DFT results

| formula | case | theory | remark | segregation energy from a substitutional site in bulk Ru (negative if bound) [eV] |
|---|---|---|---|---|
| platinum impurity at the (10-12)[1-210] symmetric tilt boundary in hexagonal close-packed ruthenium | replacing ruthenium 1.9 Å from the grain-boundary plane, one solute atom for every 0.69 nm² | r2SCAN | this method missed its lab check | 0.03 |